DFT results

At the r²SCAN+rVV10 with HSE06 band edges level, chromium(110)/yttrium orthoaluminate (100) shows a Schottky barrier height for electrons of 2.55 eV. According to r²SCAN with HSE06 band edges, WP2 on 4H-SiC(0001) (remark: this method failed its lab check) has a Schottky barrier height for electrons of 1.35 eV and a Schottky barrier height for holes of 1.78 eV. At the r²SCAN with HSE06 band edges level, a RhPb₂ contact on 4H-SiC(0001) (remark: this method failed its lab check) shows a Schottky barrier height for electrons of 1.27 eV and a Schottky barrier height for holes of 1.86 eV. At the r²SCAN with HSE06 band edges level, GdB6 on Si(111) (remark: this method failed its lab check; 4f levels left out) shows a Schottky barrier height for electrons of 0.56 eV and a Schottky barrier height for holes of 0.56 eV. At the r²SCAN+rVV10 with HSE06 band edges level, platinum(111)/beryllium oxide (101̄0) shows a Schottky barrier height for electrons of 6.11 eV. According to r²SCAN with hybrid band edges, a-In₂Ti₂O₇/4H-SiC (remark: a learned potential made the glass; this method failed a lab check: barrier for electrons) has an electron tunneling barrier of -0.831 eV. At the r²SCAN with HSE06 band edges level, Fe3Si on AlGaN2(000-1) (remark: this method failed its lab check) shows a Schottky barrier height for electrons of 1.67 eV and a Schottky barrier height for holes of 2.51 eV. At the r²SCAN with HSE06 band edges level, V3Pd on N-terminated diamond(110) (remark: this method failed its lab check) shows a Schottky barrier height for electrons of 2.57 eV and a Schottky barrier height for holes of 2.73 eV. According to r²SCAN with HSE06 band edges, an erbium monosilicide contact on SiGe(110) (remark: 4f levels left out) has a Schottky barrier height for electrons of 0.70 eV and a Schottky barrier height for holes of 0.33 eV. At the r²SCAN with HSE06 band edges level, a tantalum contact on boron arsenide (110) (remark: this method failed a lab check: a barrier's change between two contacts on one III–V crystal; this method failed a lab check: a barrier's change between two nitrides or other such compounds on Si or Ge) shows a Schottky barrier height for electrons of 1.02 eV and a Schottky barrier height for holes of 0.74 eV. According to r²SCAN+rVV10 with HSE06 band edges, a beryllium(101̄0) (P6₃/mmc)/GeAsSe(001) (Pnna) stack (remark: this method failed a lab check: a barrier's change between two metals on one substrate) has a Schottky barrier height for electrons of 0.76 eV and a Schottky barrier height for holes of 1.52 eV. At the r²SCAN with HSE06 band edges level, a CoGa₃ contact on diamond(110) (remark: this method failed its lab check) shows a Schottky barrier height for electrons of 4.19 eV and a Schottky barrier height for holes of 1.11 eV. At the r²SCAN+rVV10 with HSE06 band edges level, a Mn₂Au(001) (I4/mmm)/cadmium telluride (100) (F4̄3m) stack (remark: this method failed a lab check: a barrier's change between two metals on one substrate) shows a Schottky barrier height for electrons of 0.35 eV and a Schottky barrier height for holes of 0.94 eV. According to r²SCAN+rVV10 with HSE06 band edges, a Ti₂GaN(0001) (P6₃/mmc)/zinc metatitanate (0001) (R3̄) stack (remark: this method failed a lab check: a barrier's change between two metals on one substrate) has a Schottky barrier height for electrons of 0.67 eV and a Schottky barrier height for holes of 4.09 eV. According to r²SCAN+rVV10 with HSE06 band edges, a niobium nitride (101̄0) (P6̄m2)/arsenic pentoxide (100) (P2₁2₁2₁) stack (remark: this method failed a lab check: a barrier's change between two metals on one substrate) has a Schottky barrier height for electrons of -0.05 eV and a Schottky barrier height for holes of 3.84 eV. At the r²SCAN+rVV10 with HSE06 band edges level, Fm-3m Au(110) on R-3c GaF3(10-14) (remark: this method failed a lab check: a barrier's change between two metals on one substrate) shows a Schottky barrier height for electrons of 1.90 eV and a Schottky barrier height for holes of 5.86 eV.